DFT results

crystal & symmetry & system & theory & V/N [A^3/atom] \\
\hline
Hf3W3Al2C4 & P3m1 & - & PBEsol & 13.4 \\
SnSiO4 & P21 & at 6 GPa & rigid-ion Morse (force field) & 11.1 \\
Pb$_6$TeS$_2$Se$_3$ & Cm, No. 8 & - & PET-OMAD-S (machine-learned potential) & 28.8 \\
BiWI & P-6m2, No. 187 & - & rev-vdW-DF2 & 25.5 \\